Task: estimate the r2SCAN+rVV10 result for the etch step (*CH2)SiF3 + HF(g) + H2O(g) → *CH3 + H2O(g) + SiF4(g) (HF breaking the last Si-C back bond, with H2O as the proton's relay) on α-cristobalite SiO2(101) surface with 4.9 single silanols/nm² (1.63 nm² surface cell).
Answer: highest occupied level of the slab (after the step, with any gaseous product gone, relative to vacuum) -7.99 eV, lowest unoccupied level of the slab (after the step, with any gaseous product gone, relative to vacuum) -1.36 eV and change in the cell's outward dipole (after the step, with any gaseous product gone, from the surface before the step) 0.23 e Å

Q: What does LAK on r2SCAN geometries give for an O atom (bonded to 2 In and 1 Ga; 3.40 Å from the defect) at interstitial H (charge +1; as a hydroxyl; nearest metals In at 2.5 Å, In at 2.6 Å, In at 2.8 Å, Ga at 2.8 Å and In at 3.1 Å) in amorphous In-Ga-O with In:Ga = 2:1 (remark: such values missed their lab check; a learned potential made the glass)?
A: The quadrupole coupling C_Q of ¹⁷O is 4.36 MHz.

Task: estimate the r2SCAN molecular dynamics result for one impact of a neutral 15 eV Ar atom on (2×1)-reconstructed Si0.5Ge0.5(100) surface with every dimer atom capped by a single Cl (along the surface normal, aimed 0.1 Å off the outermost atom (Cl), line of flight 0.10 Å from Cl located 2.0 Å above the top and 0.75 Å from Ge at the top, substrate at 0 K, depths positive below the host's highest atom, negative above) (remark: one trajectory, not a mean).
Answer: kinetic energy of the slab (at 1.3 fs) 0.00 eV, kinetic energy of the slab (at 8.9 fs) 0.00 eV, kinetic energy of the slab (at 16.6 fs) 0.02 eV, kinetic energy of the slab (at 25.1 fs) 0.83 eV, kinetic energy of the slab (at 29.5 fs) 2.96 eV and kinetic energy of the slab (at 54.4 fs) 11.64 eV

Q: What does PBEsol give for vacancy-compensated Sc-doped HfO2 in the antipolar Pbca structure, 6.25% Sc on cation sites, 1.56% V_O on O sites (coherent with the (111) plane of the polar phase at 0% biaxial strain, in its own most stable orientation, one SQS supercell (Hf30Sc2O63)) (remark: not checked against measurements)?
A: The energy relative to the polar Pca21 film is -12.0 meV per formula unit.

Q: What does HSE06 (partly with r2SCAN force constants) + T-matrix and Boltzmann transport give for Zr replacing Ga in zincblende gallium arsenide (charge state q = 0, spin S = 1/2, defect density 1×10²⁰ cm⁻³) (remark: the same calculation in r2SCAN missed its lab check; leaves out scattering by the defect's spin or reorientation; from a small supercell, whose images affect the defect strongly)?
A: The lattice thermal conductivity at 200 K is 27.3 W/(m K), the lattice thermal conductivity at 400 K is 16.4 W/(m K) and the lattice thermal conductivity at 600 K is 11.7 W/(m K).

Task: estimate the HSE06 on r2SCAN geometries result for an O atom (bonded to 3 In and 1 Zn; 3.62 Å from the defect) at interstitial H (charge +1; as a hydroxyl; nearest metals In at 2.6 Å, In at 2.7 Å, In at 2.7 Å, In at 2.8 Å and In at 2.9 Å) in amorphous In-Zn-O with In:Zn = 1:1 (remark: such values missed their lab check; a learned potential made the glass; the sign means little, as η is near 1).
Answer: quadrupole coupling C_Q of ¹⁷O -2.50 MHz

Task: estimate the TASK on r2SCAN geometries result for MgZnO2:Sb (space group Pmc2₁) with Sb substituting 12.5% of Zn, [Sb_Zn] = 2.6×10²¹ cm⁻³ (chemically ordered alloy, neutral supercell dopants, host r2SCAN lattice constants, m site symmetry, SOC neglected) (remark: not checked against measurements; the host is distorted throughout the cell; another form is close in energy, and other methods may prefer it; one dopant per cell can't show mixed charge states).
Answer: number of free carriers per dopant in the host's bands 0.00

Task: estimate the transition-state theory on PBEsol result for a single Zr atom adsorbed at the B step edge (triangular microfacet) of Ru(0001) (remark: the same calculation in r2SCAN+rVV10 missed its lab check on barriers).
Answer: rate per path of hopping on the terrace (25 °C) 1.1e+06 s⁻¹, rate per path of hopping on the terrace (100 °C) 2.1e+07 s⁻¹, rate per path of hopping on the terrace (250 °C) 6.2e+08 s⁻¹ and rate per path of hopping on the terrace (400 °C) 4.1e+09 s⁻¹

Task: estimate the r2SCAN result for a Ga atom (bonded to 4 O; 3.77 Å from the defect) at an O vacancy (charge 0; the missing O was bonded to 2 In and 1 Ga; nearest metals Zn at 1.5 Å, Ga at 1.8 Å, In at 2.2 Å, In at 2.4 Å and In at 3.7 Å) in amorphous phase of In-Ga-Zn-O with 1:2:1 cation stoichiometry (remark: not checked against measurements; a learned potential made the glass; with the core hole its sign may differ).
Answer: initial-state Ga 1s binding-energy shift (relative to its element's mean in the defect-free film) 0.16 eV and initial-state Ga 1s binding-energy shift (relative to the same atom without the defect) 0.11 eV

Task: estimate the RPBE//rev-vdW-DF2 result for HCOOH adsorbed on the Mo(321) surface precovered with 10.8 × 10^14 F atoms/cm² (surface cell area 1.11 nm²) (remark: the same calculation in rev-vdW-DF2 missed its lab check on clean surfaces).
Answer: adsorption energy (negative if bound) 0.22 eV and change in adsorption energy from the clean surface (positive if weaker) 1.28 eV

Task: estimate the HSE06 result for In replacing Hf in ferroelectric orthorhombic hafnium oxide (charge +1, spin 1, about C1 symmetry, nucleus: O with 2 Hf at 2.12 to 2.18 Å, 1 In at 2.33 Å and 1 O at 2.42 Å, with the most spin) (remark: a lower, rearranged state exists; the electron may be partly the host's own).
Answer: isotropic ¹⁷O hyperfine coupling a -23.5 MHz, axial ¹⁷O hyperfine coupling b (A∥ = a + 2b) -55.2 MHz, quadrupole coupling eQVzz/h of ¹⁷O -12.0 MHz, field-gradient asymmetry η 0.03, net spin on the atom (in its Voronoi cell) 0.723 electrons and net s spin on the atom (in its PAW sphere) 0.011 electrons

Task: estimate the HSE06 ΔSCF result for an O atom (bonded to 1 H at 0.96 Å, 1 Al at 1.88 Å and 1 Ga at 1.97 Å; bonded to the added H; 0.4 Å into the amorphous Al2O3 from the interface) at an O vacancy with added 2 H (charge +2; 0.9 Å into the amorphous InGa3Zn2O8 from the interface) in a stack of amorphous InGa3Zn2O8 with an amorphous Al2O3 overlayer (remark: atoms' shifts narrowly missed their lab check; one small model of the interface; includes a wider rearrangement of the stack).
Answer: core-level O 1s binding-energy shift (relative to the mean line inside the amorphous Al2O3 without the defect) 0.78 eV

Q: What does G0W0@ωB97X-D3(BJ)//ωB97X-D3(BJ) give for gaseous Si(OH)(OtBu)3 (name: tris(tert-butoxy)(hydroxy)silane)?
A: The binding energy of occupied level 7 (counted from the highest, with levels of like energy grouped) is 12.5 eV, the binding energy of occupied level 8 (counted from the highest, with levels of like energy grouped) is 12.7 eV, the binding energy of occupied level 9 (counted from the highest, with levels of like energy grouped) is 13.0 eV, the binding energy of occupied level 10 (counted from the highest, with levels of like energy grouped) is 13.2 eV, the binding energy of occupied level 11 (counted from the highest, with levels of like energy grouped) is 13.5 eV and the binding energy of occupied level 12 (counted from the highest, with levels of like energy grouped) is 13.9 eV.

Task: estimate the optB88-vdW//rev-vdW-DF2 result for AlCl2F* → AlClF* + Cl* over the clean Al-terminated D023-ZrAl3(110) surface (remark: the same calculation in rev-vdW-DF2 missed its lab check).
Answer: activation barrier from the adsorbed reactant 0.21 eV and energy of the transition state relative to the gas-phase reactant -2.09 eV

Q: What does r2SCAN+rVV10 give for a shorted capacitor of polar (Pca21) Hf0.5Zr0.5O2 (001) on Ti-ended TiN(111) and under Mo(110) (8 cation planes thick, ordered alloy, rock-salt TiN and bcc Mo strained to fit the film, abrupt single-domain model, polarization counted from cubic fluorite, polarized toward the top interface) (remark: not checked against measurements)?
A: The out-of-plane polarization in the film's middle as a share of the bulk's is 110 %.

Q: What does transition-state theory on rev-vdW-DF2//r2SCAN+rVV10 give for the etch step (*Si)SiCl3 + Br(g) → *Si• + SiBrCl3(g) (Br• breaking the last Si-Si back bond; once the site has reacted with 2 Cl2) on Si(100)-(2×1), with one Cl on each dimer atom (1.18 nm² cell) (remark: r2SCAN+rVV10 missed its lab check on barriers; a lower path may exist; includes the strain of a crowded layer; semilocal DFT tends to lower or remove radicals' barriers; without the halogen atom's spin-orbit coupling)?
A: The log10 of the rate of crossing the barrier in s⁻¹ (from the gas at 1 Torr, per free site, 25 °C) is 2.5, the log10 of the rate of crossing the barrier in s⁻¹ (from the gas at 1 Torr, per free site, 250 °C) is 3.2 and the log10 of the rate of crossing the barrier in s⁻¹ (from the gas at 1 Torr, per free site, 600 °C) is 3.7.

Q: What does optB88-vdW//rev-vdW-DF2 give for the reaction SiI2CH3* → CH3* + SiI2* on Sc/Si-terminated ScSi(010) (axes c < a < b) (remark: the same calculation in rev-vdW-DF2 missed its lab check; only an estimate, as no saddle converged; a reactant or product has no intact minimum; further bonds break past the saddle)?
A: The activation barrier from the adsorbed reactant is 0.42 eV.

Q: What does r2SCAN+rVV10 give for the Mo(110)/wz-Al0.67Sc0.33N(0001)/Mo(110) heterostructure under short-circuit conditions (8 cation planes thick, ordered alloy with zigzag chains of the rarer cation, bcc Mo strained to fit the film, single domain, with Si in place of all the outermost cations at its top interface, polarized away from the top interface, planes counted from the interface that the polarization points away from) (remark: not checked against measurements; an interface reacted)?
A: The out-of-plane polar cation-anion offset in cation plane 7 is 0.52 Å and the out-of-plane polar cation-anion offset in cation plane 8 is 0.55 Å.

Q: What does ωB97M-V/SMD//B3LYP-D4 give for aqueous-phase acidic Si–Cl hydrolysis with H3O⁺ in a Si(SiH3)3–Cl cluster representing silicon after halogen etching (1 extra explicit H2O, 1 M etchant, direct path, no adduct) (remark: this method missed its lab check; with so few waters the separated reactants lie too high, so the etchant seems too reactive)?
A: The electronic energy of the reactant complex relative to the separated reactants is -11.4 kJ/mol.

Q: What does LC-ωPBE-D3(BJ)/SMD//B3LYP-D4 give for the aqueous-phase reaction of HF plus H3O⁺ with the germanium silicate model cluster GeF3–OSi(OH)3 that breaks the Ge–O bond (microsolvated by 3 additional H2O, c(preassociated etchant) = 1 mol/L, associative path) (remark: this method missed its lab check)?
A: The Gibbs energy of the fourth intermediate relative to the separated reactants (adduct, 25 °C) is -4.8 kJ/mol, the Gibbs energy of the fifth transition state relative to the separated reactants (Ge-O breaks, 25 °C) is 16.6 kJ/mol and the Gibbs energy of the product complex relative to the separated reactants (25 °C) is 0.1 kJ/mol.

Task: estimate the RPBE result for a single Ta adatom on W(110), with half a layer of O in threefold hollows (2×1) (including any reaction with the surface) (remark: the same calculation in r2SCAN+rVV10 missed its lab check; it reacts with the surface, and a lower structure may well be missing).
Answer: binding energy against the free atom (positive if bound) 6.41 eV

Q: What does DD-PBE0 on HSE06 geometries give for Ta replacing Zr next to Cl replacing O in monoclinic zirconia (No. 14) (charge 0, spin 1, on the O site with 3 Zr at a mean 2.09 Å, about C1 symmetry, nucleus: O with 1 Ta at 2.10 Å and 3 Zr at 2.14 to 2.27 Å, 2.1 Å from the atom with the most spin)?
A: The isotropic ¹⁷O hyperfine coupling a is 0.65 MHz, the axial ¹⁷O hyperfine coupling b (A∥ = a + 2b) is -3.24 MHz, the quadrupole coupling eQVzz/h of ¹⁷O is -1.06 MHz and the net spin on the atom (in its Voronoi cell) is 0.092 electrons.

Task: estimate the optB88-vdW//rev-vdW-DF2 result for the reaction Al(CH3CH(CH2)CH3)3(g) + RuCp2(g) → RuAl(s) + 23/8 CH3C(CH2)CH3(g) + 7/2 CH3CCH(g) (remark: this method missed its lab check, putting depositions too far uphill).
Answer: electronic reaction energy 5.26 eV, reaction free energy with each gas at 1 bar (200 °C) 1.01 eV, reaction free energy with each gas at 1 bar (300 °C) 0.20 eV and reaction free energy with each gas at 1 bar (400 °C) -0.60 eV

Task: estimate the PBEsol ΔSCF on r2SCAN+rVV10 geometries result for a surface Al atom (bonded to 5 O, and to S of the adsorbate; 1.6 Å below the adsorbate-free surface's top heavy atom) beside intact adsorbed EtSH on hydroxylated (1-102) surface of α-Al2O3 with OH coverages of 4.1 nm⁻² (terminal) and 4.1 nm⁻² (bridging) (0.82 nm⁻² coverage) (remark: its lab check passed, but had no case like this; at best metastable, as a reacted form is lower).
Answer: core-level Al 2p3/2 binding-energy shift (relative to the substrate's own line) 0.09 eV